We ran SevenNet-l3i5 (machine-learned potential) on ZnSeF (100) in No. 5 (10.2-Å-thick slab) and found that its surface energy per unit area is 0.24 J/m2.
We ran BEEF-vdW on barium platinum silicide (Ba2PtSi) in No. 160 and found that its density of electronic states g(E) within roughly 0.2 eV on either side of the Fermi level is 0.702 states/eV per atom and its mean Fermi speed is 2.787 10⁵ m/s.
We ran r2SCAN+rVV10 on nickel vanadium oxide (NiVO4) in No. 15 (remark: doubtful: it includes the strain energy of another functional's geometry) and found that its E_form is -1.89 eV per atom.
We ran r²SCAN on a (100) slab of sodium platinum sulfide (Na2PtS2) in No. 71 (10.6-Å-thick slab) (remark: doubtful) and found that its WF is 4.30 eV.
When a (11-20) slab of calcium nitride (Ca3N2) in No. 164 (9.6-Å-thick slab) is calculated with HSE, the ionization potential is 3.22 eV.
When a (010) slab of rubidium palladium oxide (Rb2PdO2) in No. 71 (12.3-Å-thick slab) is calculated with HSE12s, the E_vac − E_CBM is 1.53 eV.
When intermetallic CoFe (110) in No. 221 (4.0-Å-thick slab) is calculated with DFT-LDA, the surface energy per unit area is 2.78 J/m2.
We ran GGA-PBEsol on FeSeS (001) in No. 198 (8.3-Å-thick slab) and found that its ionization potential is 4.88 eV.
We ran TM on Cu2HfS2Se (001) in No. 12 (19.9-Å-thick slab) (remark: doubtful: it includes the strain energy of another functional's geometry) and found that its surface energy per unit area is 0.51 J/m2.
We ran OFR2 on intermetallic Hf2Pt9Bi in No. 123 and found that its density of electronic states g(E) within roughly 0.4 eV on either side of the Fermi level is 0.437 states/eV per atom.
We ran DD-r2SCANH on MoI3 in Pmmn and found that its calculated largest E_g near the Fermi energy is 2.720 eV, its calculated energy of the lowest unoccupied state relative to the highest occupied state is 2.720 eV and its largest atomic spin magnetic moment is 2.325 μ_B.
We ran GGA-PBEsol on Ga2PBi (110) in No. 122 (8.3-Å-thick slab) and found that its surface energy per unit area is 0.56 J/m2.
When a (11-20) slab of tungsten chromium aluminum carbide (WCr3Al2C2) in No. 156 (7.2-Å-thick slab) is calculated with r²SCAN (remark: doubtful), the magnetic moment per atom is 0.69 μB per atom.
We ran HSE on a neutral P vacancy (next to 2 Ga and 2 In) in In4GaP3Sb2 in I-4m2 (30-atom cell) and found that its calculated largest E_g near the Fermi energy is 0.358 eV and its calculated energy of the lowest unoccupied state relative to the highest occupied state is 0.000 eV.
We ran r2SCAN+rVV10 on a neutral Co-on-Mo antisite defect in intermetallic Mo2CoNi in No. 139 (32-atom supercell) and found that its density of electronic states g(E) within roughly 0.4 eV on either side of the Fermi level is 0.729 states/eV per atom, its spin polarisation in the vicinity of the Fermi level is 21.35 %, its total magnetization of the cell is 10.9 μ_B and its largest atomic spin magnetic moment is 1.839 μ_B.
When a neutral P-on-Sb antisite defect in Ca2Sc2Sb2P in No. 139 (35-atom host supercell, chemical potentials taken from the elemental phases) is calculated with HSE (remark: doubtful: it includes the strain energy of another functional's geometry), the formation energy E_f is 0.14 eV.
When intermetallic Hf2TiOs in No. 123 is calculated with GGA-PBEsol, the V/N is 18.0 Å³ per atom.
We ran r2SCAN+SOC on lutetium thallium fluoride (Lu2TlF7) in No. 65 and found that its calculated lowest direct bandgap is 5.094 eV.
We ran r²SCAN on Sn6B3O9BrCl2 in R3 and found that its reciprocal of the direction-averaged inverse hole effective mass is 1.025 m_0 and its excess enthalpy over a mechanical mixture of P321 Sn2BO3Br and P321 Sn2BO3Cl is 1.875 meV atom⁻¹.
We ran r²SCAN on Bi replacing Se in a sheet of Ga2SeS (1 of 8 replaced) and found that its total magnetization of the cell is 1 μ_B and its largest atomic spin magnetic moment is 0.248 μ_B.
When Ir replacing Ca (site 1 of 2) in calcium vanadium oxide (Ca3V2O8) in No. 12 (1 of 12 replaced) is calculated with r2SCAN+rVV10, the total magnetization of the cell is 1 μ_B and the largest atomic spin magnetic moment is 0.627 μ_B.
When a (110) slab of iron bismuth fluoride (FeBi2F8) in No. 12 (11.5-Å-thick slab) is calculated with GGA-PBEsol, the surface energy per unit area is 0.50 J/m2.
We ran HISS on intermetallic Au6In in No. 123 and found that its density of electronic states g(E) within roughly 0.4 eV on either side of the Fermi level is 0.258 states/eV per atom.
We ran r²SCAN on intermetallic MgNi in No. 194 and found that its E_form is -0.10 eV per atom.